First-principles data

α-AgSbS2 (space group C2/c) by PET-OMAD-S (machine-learned potential) => formation enthalpy -0.21 eV per atom; vs measured: AgSbS2 (phase not stated): formation enthalpy = -103 kJ/mol (298 K, EMF)
FeNi (space group Pm-3m) by DFT-PBEsol => formation enthalpy 0.11 eV per atom
AuAg$_{9}$InSn (space group P4mm, No. 99) by DFT-PBE => formation enthalpy -0.02 eV per atom
InGaAlAs$_{3}$ (space group P6$_{3}$mc, No. 186) by DFT-PBEsol => formation enthalpy -0.28 eV per atom